DFT results

Task: estimate the SOGGA result for Ni$_{8}$Zn in #139 (-2% uniaxial deformation along [110]).
Answer: mean density of states in a window of roughly ±0.2 eV centred on E$_{F}$ 1.568 states/eV per atom, spin polarization ratio near the Fermi energy -69.24 % and largest local magnetic moment (spin contribution) 0.492 Bohr magnetons

Q: What does DFT (PBEsol) give for CrPd3Rh5 in Imm2?
A: The mean density of states in a window of roughly ±0.2 eV centred on E$_{F}$ is 1.140 states/eV per atom, the spin polarization ratio near the Fermi energy is 10.97 % and the largest local magnetic moment (spin contribution) is 1.047 Bohr magnetons.

Task: estimate the OFR2 result for Sn$_{4}$CSi$_{3}$ in #38 (-1% (001) biaxial strain).
Answer: mean density of states in a window of roughly ±0.2 eV centred on E$_{F}$ 0.089 states/eV per atom

Q: What does DFT (PBEsol) give for Ca$_{2}$ZrSnPN$_{3}$ in #6?
A: The mean density of states in a window of roughly ±0.2 eV centred on E$_{F}$ is 0.049 states/eV per atom.